Compound	Symmetry	Method	Mean interatomic distance between calcium and its 8 nearest neighbouring atoms [Å]
Ca$_2$AuAsO$_6$	#12	HSE06 hybrid DFT	2.532